Calculated properties

Mg3SSe2(0 1 0) slab (Cc), film thickness 6.2 Å by LDA -> IP 6.10 eV
Ti4AlC3 (P6_3/mmc), substitutional boron impurity at the carbon site (site 1 of 2), dopant: B, 16.7% by PBEsol -> density of states N(E) averaged over approximately E_F ± 0.4 eV 0.384 states/eV per atom
KHgS (C2/m) by r2SCAN -> lattice parameter a 11.04 angstrom, b lattice parameter 4.276 angstrom, lattice parameter c 7.317 angstrom, crystallographic density D_x 5.313 g/cm3, ⟨d_NN⟩ 2.848 angstrom, β (conventional cell) 100.6 degrees
Ti4MnCu (P4/mmm), neutral antisite titanium on the copper sublattice, 24-atom cell, chemical potentials of the pure elements by MACE-MPA-0 (machine-learned potential) -> defect formation enthalpy ΔH_f 0.83 eV
Cs2Sr4BiSbO10 (C2/m) by PBEsol (remark: doubtful) -> hole effective mass m_h* harmonically averaged over directions 2.376 m₀
FeRu4Co4Ni (P4/m) by MACE-MPA-0 (machine-learned potential) -> cell volume per atom 12.3 A^3/atom
ZrTi2SiO8(0 1 0) slab (Cmmm), film thickness 9.7 Å by N12 (remark: doubtful: it includes the strain energy of another functional's geometry) -> surface energy σ 0.69 J/m²
Cs2CuAuI6 (I4/mmm), neutral vacant iodine site (6-fold site), calculated in a cell of 30 atoms by HSE06 -> calculated maximum gap around the Fermi energy 1.746 eV, calculated electronic gap between occupied and empty levels 0.928 eV, cell spin magnetic moment 1 Bohr magnetons, max. atomic spin moment m_s 0.311 Bohr magnetons
scheelite SrWO4(1 0 1) slab (I4_1/a), film thickness 14.8 Å by r2SCAN+SOC -> conduction band minimum below the vacuum level 1.05 eV
scotlandite (PbSO3), (0 1 0) surface, film thickness 5.3 Å by HSE06@PBE -> IP 6.93 eV
Zr3S2Se4 (P3m1), Sb substituting for Se (site 4 of 4), 1 in 16 by PET-OMat-S (machine-learned potential) (remark: doubtful: it includes the strain energy of another functional's geometry) -> substitution energy 2.34 eV
Ti3ZnO (Cmcm), neutral O vacancy, 30-atom cell, from the pure elements by MACE-MPA-0 (machine-learned potential) -> defect formation enthalpy ΔH_f 5.88 eV
Ti6RhCu (I4/mmm), (100) surface, 6.4 Å film by HSE06 -> calculated VBM–CBM gap 0.00 eV
AuGaS2(0 1 0) slab (Cc), film thickness 4.2 Å by GW (G0W0@r2SCAN) -> calculated lowest direct band-gap energy E_dir 3.770 eV
Y3Au2Zn3(0 1 0) slab (Cmcm), film thickness 10.3 Å by HSE06 (remark: doubtful: it includes the strain energy of another functional's geometry) -> surface energy σ 0.98 J/m²
In5Sb3S3 (Pmm2) by PBEsol -> formation energy from the elements -0.22 eV/atom